Calculated properties

amorphous InGaZnO4, O atom (bonded to 1 Ga and 2 Zn; 2.54 Å from the defect) at interstitial H (charge +1; as a hydroxyl; nearest metals Ga at 2.3 Å, In at 2.6 Å, Ga at 2.6 Å, Zn at 2.7 Å and Ga at 2.9 Å)
functional: DFT (r2SCAN)
remark: such values missed their lab check; a learned potential made the glass
C_Q(¹⁷O): 5.26 MHz
η (EFG): 0.31

amorphous 4:2:3 indium-gallium-zinc oxide, O atom (neighbours Zn at 1.89 Å (which has 4 O), Zn at 1.94 Å (4 O), In at 2.02 Å (6 O); 3.25 Å from the defect) at an O vacancy holding one H (charge -1; as H on metal; the missing O was bonded to 2 In and 1 Ga; nearest metals Ga at 1.7 Å, In at 2.1 Å, Zn at 2.7 Å, In at 3.4 Å and Zn at 3.5 Å)
functional: LAK on r2SCAN geometries
remark: such values missed their lab check; a learned potential made the glass; it may ionize in a larger cell; metals trap two of the electrons, and in HSE06 such forms are almost never as stable as charge +1; includes a lasting rearrangement of the glass
C_Q(¹⁷O): 3.86 MHz
η (EFG): 0.66

amorphous indium-gallium oxide (3:1 In:Ga), O atom (bonded to 3 In at 2.04 to 2.12 Å), defect-free, quenched sample 3
functional: LAK on r2SCAN geometries
remark: such values missed their lab check; a learned potential made the glass
C_Q(¹⁷O): 3.81 MHz

amorphous In-Zn oxide (In:Zn = 1:1), O atom (bonded to 3 In; 2.49 Å from the defect) at interstitial H (charge +1; as a hydroxyl; nearest metals Zn at 2.5 Å, Zn at 2.5 Å, In at 2.8 Å, In at 2.9 Å and In at 3.1 Å)
functional: DFT (r2SCAN)
remark: such values missed their lab check; a learned potential made the glass
C_Q(¹⁷O): 5.09 MHz
η (EFG): 0.55

amorphous In-Ga-Zn oxide (In:Ga:Zn = 2:2:1), O atom (bonded to 3 In and 1 Zn at 2.02 to 2.28 Å), defect-free, quenched sample 7
functional: DFT (r2SCAN)
remark: such values missed their lab check; a learned potential made the glass
C_Q(¹⁷O): -2.10 MHz
η (EFG): 0.61

amorphous 1:1:4 indium-gallium-zinc oxide, O atom (bonded to 3 In and 1 Zn; 2.98 Å from the defect) at an O vacancy holding one H (charge +1; as H on metal; the missing O was bonded to 4 Zn; nearest metals Zn at 2.0 Å, Zn at 2.0 Å, Zn at 2.0 Å, Zn at 3.0 Å and Zn at 3.4 Å)
functional: LAK on r2SCAN geometries
remark: such values missed their lab check; a learned potential made the glass
C_Q(¹⁷O): 2.56 MHz

amorphous In-Ga-Zn oxide (In:Ga:Zn = 3:1:2), O atom (bonded to 2 In, 1 Ga and 1 Zn; 2.67 Å from the defect) at an O vacancy holding two H (charge +2; as one H on metal and a hydroxyl; the missing O was bonded to 4 In; nearest metals In at 2.0 Å, In at 2.2 Å, In at 2.3 Å, In at 2.5 Å and Ga at 3.5 Å)
functional: HSE06 on r2SCAN geometries
remark: such values missed their lab check; a learned potential made the glass; includes a lasting rearrangement of the glass; the sign means little, as η is near 1
C_Q(¹⁷O): -3.85 MHz

amorphous 1:1:2 indium-gallium-zinc oxide, O atom (bonded to 2 In and 2 Zn; 2.77 Å from the defect) at interstitial H (charge +1; as a hydroxyl; nearest metals Zn at 2.5 Å, Zn at 2.6 Å, In at 2.7 Å, In at 2.8 Å and Ga at 2.9 Å)
functional: HSE06 on r2SCAN geometries
remark: such values missed their lab check; a learned potential made the glass; includes a lasting rearrangement of the glass
C_Q(¹⁷O): -3.20 MHz

amorphous-phase In₂O₃, O atom (bonded to 4 In; 2.65 Å from the defect) at an O vacancy holding one H (charge +1; as H on metal; the missing O was bonded to 4 In; nearest metals In at 2.0 Å, In at 2.1 Å, In at 2.4 Å, In at 2.4 Å and In at 3.7 Å)
functional: LAK on r2SCAN geometries
remark: such values missed their lab check; a learned potential made the glass
C_Q(¹⁷O): 1.28 MHz

amorphous In-Ga-Zn oxide (In:Ga:Zn = 2:1:3), O atom (bonded to 3 In and 1 Ga at 1.91 to 2.34 Å), defect-free, quenched sample 1
functional: HSE06 on r2SCAN geometries
remark: such values missed their lab check; a learned potential made the glass
C_Q(¹⁷O): 2.77 MHz

amorphous 10:1:1 indium-gallium-zinc oxide, O atom (bonded to 4 In at 2.14 to 2.28 Å), defect-free, quenched sample 3
functional: HSE06 on r2SCAN geometries
remark: such values missed their lab check; a learned potential made the glass
C_Q(¹⁷O): 1.30 MHz

amorphous 1:3:2 indium-gallium-zinc oxide, O atom (neighbours Zn at 1.90 Å (which has 3 O), Ga at 2.02 Å (5 O), Ga at 2.13 Å (5 O), In at 2.19 Å (6 O); 3.63 Å from the defect) at interstitial H (charge -1; as H on metal; nearest metals Ga at 1.6 Å, Ga at 2.4 Å, Zn at 2.4 Å, Ga at 2.8 Å and Zn at 2.9 Å)
functional: DFT (r2SCAN)
remark: such values missed their lab check; a learned potential made the glass; usually not the lowest form at this charge; includes a lasting rearrangement of the glass; the sign means little, as η is near 1
C_Q(¹⁷O): -1.78 MHz
η (EFG): 0.90